- amorphous In-Ga-Zn oxide (In:Ga:Zn = 2:1:1), O atom (bonded to 1 In, 1 Ga and 1 Zn; 2.70 Å from the defect) at an O vacancy holding one H (charge +1; as H on metal; the missing O was bonded to 2 Ga and 1 Zn; nearest metals Ga at 1.8 Å, Zn at 1.9 Å, Ga at 2.6 Å, Ga at 2.7 Å and Ga at 3.7 Å): HSE06 on r²SCAN geometries (remark: such values missed their lab check; a learned potential made the glass) ¹⁷O quadrupolar coupling constant C_Q 4.95 MHz
- amorphous InGaZnO4 of low density (5.24 g/cm³), O atom (bonded to 1 In and 2 Ga; 2.91 Å from the defect) at interstitial H (charge -1; as H on metal; nearest metals Ga at 1.6 Å, Zn at 1.7 Å, In at 3.3 Å, Ga at 3.4 Å and In at 3.4 Å): LAK on r²SCAN geometries (remark: such values missed their lab check; a learned potential made the glass; usually not the lowest form at this charge) ¹⁷O quadrupolar coupling constant C_Q 4.54 MHz
- amorphous mixed oxide of indium, gallium and zinc in the atomic proportions 10:1:1, O atom (bonded to 2 In and 2 Zn; 3.89 Å from the defect) at interstitial H (charge -1; as H on metal; nearest metals In at 2.0 Å, In at 2.0 Å, In at 2.5 Å, In at 3.0 Å and Zn at 3.1 Å): DFT-r2SCAN (remark: such values missed their lab check; a learned potential made the glass; usually not the lowest form at this charge) ¹⁷O quadrupolar coupling constant C_Q -1.70 MHz, electric field gradient asymmetry parameter 0.85
- amorphous mixed oxide of indium, gallium and zinc in the atomic proportions 2:1:2, O atom (bonded to 1 In, 1 Ga and 2 Zn; 2.90 Å from the defect) (the lower in coupling of 2 such) at an O vacancy (charge 0; the missing O was bonded to 1 In, 1 Ga and 1 Zn; nearest metals Ga at 1.5 Å, Zn at 1.6 Å, In at 2.2 Å, Zn at 3.3 Å and Zn at 3.4 Å): DFT-r2SCAN (remark: such values missed their lab check; a learned potential made the glass) ¹⁷O quadrupolar coupling constant C_Q 2.00 MHz, electric field gradient asymmetry parameter 0.81
- amorphous GaZnO_x (Ga/Zn = 5/1), O atom (bonded to 3 Ga; to 4 Ga without the defect; 2.73 Å from the defect) at an O vacancy (charge +2; the missing O was bonded to 3 Ga and 1 Zn; nearest metals Ga at 2.1 Å, Ga at 2.3 Å, Ga at 2.8 Å, Zn at 2.9 Å and Ga at 3.1 Å): LAK on r²SCAN geometries (remark: such values missed their lab check; a learned potential made the glass; includes a lasting rearrangement of the glass) ¹⁷O quadrupolar coupling constant C_Q 2.30 MHz
- amorphous GaZnO_x (Ga/Zn = 1/5), O atom (bonded to 1 Ga and 3 Zn at 1.81 to 2.20 Å), quenched structure 1, no defects: DFT-r2SCAN (remark: such values missed their lab check; a learned potential made the glass) ¹⁷O quadrupolar coupling constant C_Q 3.45 MHz, electric field gradient asymmetry parameter 0.24
- amorphous mixed oxide of indium, gallium and zinc in the atomic proportions 1:1:4, O atom (bonded to 1 In and 3 Zn at 1.99 to 2.15 Å), quenched structure 1, no defects: r²SCAN with semicore states (remark: such values missed their lab check; a learned potential made the glass; the sign means little, as η is near 1) ¹⁷O quadrupolar coupling constant C_Q -1.80 MHz
- amorphous GaZnO_x (Ga/Zn = 2/1), O atom (bonded to 2 Ga and 1 Zn; 3.37 Å from the defect) at interstitial H (charge -1; as a hydroxyl; nearest metals Ga at 2.4 Å, Zn at 2.4 Å, Ga at 2.7 Å, Ga at 2.9 Å and Ga at 2.9 Å): DFT-r2SCAN (remark: such values missed their lab check; a learned potential made the glass; metals trap two of the electrons, and in HSE06 such forms are almost never as stable as charge +1; includes a lasting rearrangement of the glass) ¹⁷O quadrupolar coupling constant C_Q 5.88 MHz, electric field gradient asymmetry parameter 0.29
- amorphous mixed oxide of indium, gallium and zinc in the atomic proportions 4:1:1, O atom (bonded to 2 In and 1 Ga; to 2 In, 1 Ga and 1 Zn without the defect; 2.67 Å from the defect) at an O vacancy holding two H (charge 0; as two H on metals; the missing O was bonded to 2 In, 1 Ga and 1 Zn; nearest metals Ga at 2.0 Å, In at 2.4 Å, Zn at 2.4 Å, In at 2.5 Å and In at 3.2 Å): DFT-r2SCAN (remark: such values missed their lab check; a learned potential made the glass) ¹⁷O quadrupolar coupling constant C_Q 5.62 MHz, electric field gradient asymmetry parameter 0.46
- amorphous mixed oxide of indium, gallium and zinc in the atomic proportions 1:1:2, O atom (bonded to 1 Ga and 2 Zn; 2.82 Å from the defect) at an O vacancy (charge +2; the missing O was bonded to 2 Ga and 1 Zn; nearest metals Zn at 1.9 Å, Ga at 2.2 Å, Zn at 2.5 Å, Zn at 2.6 Å and Ga at 2.9 Å): HSE06 on r²SCAN geometries (remark: such values missed their lab check; a learned potential made the glass; includes a lasting rearrangement of the glass; the sign means little, as η is near 1) ¹⁷O quadrupolar coupling constant C_Q -5.88 MHz
- amorphous mixed oxide of indium, gallium and zinc in the atomic proportions 5:1:3, O atom (bonded to 3 In and 1 Zn at 2.01 to 2.32 Å), quenched structure 2, no defects: HSE06 on r²SCAN geometries (remark: such values missed their lab check; a learned potential made the glass) ¹⁷O quadrupolar coupling constant C_Q -1.43 MHz
- amorphous InZnO_x (In/Zn = 1/1), O atom (bonded to 1 In and 3 Zn; 3.35 Å from the defect) at an O vacancy (charge 0; the missing O was bonded to 2 In and 3 Zn; nearest metals Zn at 1.7 Å, In at 2.0 Å, Zn at 2.2 Å, Zn at 2.6 Å and In at 2.6 Å): HSE06 on r²SCAN geometries (remark: such values missed their lab check; a learned potential made the glass) ¹⁷O quadrupolar coupling constant C_Q -2.66 MHz
- amorphous mixed oxide of indium, gallium and zinc in the atomic proportions 1:3:6, O atom (bonded to 1 Ga and 3 Zn; 2.78 Å from the defect) at an O vacancy holding two H (charge 0; as two H on metals; the missing O was bonded to 1 In, 1 Ga and 1 Zn; nearest metals Ga at 2.2 Å, Zn at 2.2 Å, In at 2.3 Å, Zn at 3.3 Å and Zn at 3.5 Å): DFT-r2SCAN (remark: such values missed their lab check; a learned potential made the glass) ¹⁷O quadrupolar coupling constant C_Q -0.89 MHz, electric field gradient asymmetry parameter 0.57
- amorphous mixed oxide of indium, gallium and zinc in the atomic proportions 3:1:2, O atom (bonded to 1 In and 3 Zn; 3.95 Å from the defect) at an O vacancy (charge 0; the missing O was bonded to 1 In, 1 Ga and 2 Zn; nearest metals Ga at 1.8 Å, Zn at 1.9 Å, Zn at 2.4 Å, In at 2.5 Å and In at 3.4 Å): DFT-r2SCAN (remark: such values missed their lab check; a learned potential made the glass) ¹⁷O quadrupolar coupling constant C_Q 2.28 MHz, electric field gradient asymmetry parameter 0.77
- amorphous InZnO_x (In/Zn = 1/3), O atom (of a hydroxyl; neighbours Zn at 1.94 Å (which has 4 O), Zn at 1.97 Å (4 O), Zn at 2.09 Å (4 O); H at 1.015 Å; 1.02 Å from the defect) at interstitial H (charge +1; as a hydroxyl; nearest metals Zn at 2.4 Å, Zn at 2.5 Å, Zn at 2.5 Å, Zn at 2.5 Å and In at 2.6 Å): LAK on r²SCAN geometries (remark: such values missed their lab check; a learned potential made the glass) ¹⁷O quadrupolar coupling constant C_Q -4.14 MHz, electric field gradient asymmetry parameter 0.44
- amorphous InGaO_x (In/Ga = 1/5), O atom (bonded to 1 In and 2 Ga; 2.58 Å from the defect) at an O vacancy holding one H (charge +1; as H on metal; the missing O was bonded to 1 In and 3 Ga; nearest metals Ga at 2.0 Å, In at 2.3 Å, Ga at 2.4 Å, Ga at 2.9 Å and In at 3.6 Å): HSE06 on r²SCAN geometries (remark: such values missed their lab check; a learned potential made the glass) ¹⁷O quadrupolar coupling constant C_Q 3.56 MHz
- amorphous mixed oxide of indium, gallium and zinc in the atomic proportions 3:1:1, O atom (bonded to 4 In; 3.68 Å from the defect) at interstitial H (charge -1; as a hydroxyl; nearest metals In at 2.7 Å, In at 2.8 Å, In at 2.9 Å, Ga at 2.9 Å and Zn at 3.1 Å): HSE06 on r²SCAN geometries (remark: such values missed their lab check; a learned potential made the glass; it may ionize in a larger cell; metals trap two of the electrons, and in HSE06 such forms are almost never as stable as charge +1; includes a lasting rearrangement of the glass) ¹⁷O quadrupolar coupling constant C_Q 3.05 MHz
- amorphous In-Ga-Zn oxide (In:Ga:Zn = 2:1:3), O atom (neighbours Ga at 1.90 Å (which has 5 O), Zn at 2.09 Å (5 O), In at 2.10 Å (5 O), Zn at 2.12 Å (4 O); 3.79 Å from the defect) at interstitial H (charge -1; as H on metal; nearest metals Zn at 1.6 Å, Zn at 1.9 Å, Zn at 2.8 Å, Zn at 3.0 Å and In at 3.1 Å): LAK on r²SCAN geometries (remark: such values missed their lab check; a learned potential made the glass; the structure isn't a minimum in HSE06; usually not the lowest form at this charge) ¹⁷O quadrupolar coupling constant C_Q 2.21 MHz, electric field gradient asymmetry parameter 0.27
- amorphous In-Ga-Zn oxide (In:Ga:Zn = 1:4:1), O atom (bonded to 1 In and 2 Ga; 2.78 Å from the defect) at an O vacancy (charge +2; the missing O was bonded to 1 In and 2 Ga; nearest metals In at 2.2 Å, Ga at 2.7 Å, Ga at 2.8 Å, In at 3.3 Å and Ga at 3.5 Å): HSE06 on r²SCAN geometries (remark: such values missed their lab check; a learned potential made the glass) ¹⁷O quadrupolar coupling constant C_Q -4.83 MHz
- amorphous In2O3, O atom (bonded to 4 In at 2.13 to 2.29 Å), quenched structure 3, no defects: HSE06 on r²SCAN geometries (remark: such values missed their lab check; a learned potential made the glass) ¹⁷O quadrupolar coupling constant C_Q -2.20 MHz
- amorphous InZnO_x (In/Zn = 1/5), O atom (bonded to 1 In and 3 Zn; 3.28 Å from the defect) at an O vacancy (charge +2; the missing O was bonded to 2 In and 2 Zn; nearest metals In at 1.8 Å, Zn at 2.2 Å, Zn at 2.5 Å, In at 2.9 Å and Zn at 3.2 Å): HSE06 on r²SCAN geometries (remark: such values missed their lab check; a learned potential made the glass) ¹⁷O quadrupolar coupling constant C_Q 2.98 MHz
- amorphous mixed oxide of indium, gallium and zinc in the atomic proportions 4:2:3, O atom (bonded to 4 In; 3.94 Å from the defect) at an O vacancy (charge 0; the missing O was bonded to 3 In and 1 Zn; nearest metals In at 1.8 Å, Zn at 1.8 Å, In at 2.5 Å, In at 3.1 Å and Zn at 3.6 Å): DFT-r2SCAN (remark: such values missed their lab check; a learned potential made the glass) ¹⁷O quadrupolar coupling constant C_Q 2.19 MHz, electric field gradient asymmetry parameter 0.82
- amorphous mixed oxide of indium, gallium and zinc in the atomic proportions 1:3:2, O atom (bonded to 2 Ga and 1 Zn at 1.85 to 1.88 Å), quenched structure 2, no defects: r²SCAN with semicore states (remark: such values missed their lab check; a learned potential made the glass) ¹⁷O quadrupolar coupling constant C_Q 5.29 MHz
- amorphous In-Ga-Zn oxide (In:Ga:Zn = 2:3:1), O atom (bonded to 1 In, 1 Ga and 2 Zn; 2.43 Å from the defect) at an O vacancy holding one H (charge -1; as H on metal; the missing O was bonded to 1 In and 2 Ga; nearest metals Ga at 1.8 Å, Ga at 1.8 Å, In at 2.1 Å, Ga at 3.6 Å and Ga at 3.6 Å): HSE06 on r²SCAN geometries (remark: such values missed their lab check; a learned potential made the glass; it may ionize in a larger cell; metals trap two of the electrons, and in HSE06 such forms are almost never as stable as charge +1) ¹⁷O quadrupolar coupling constant C_Q 4.22 MHz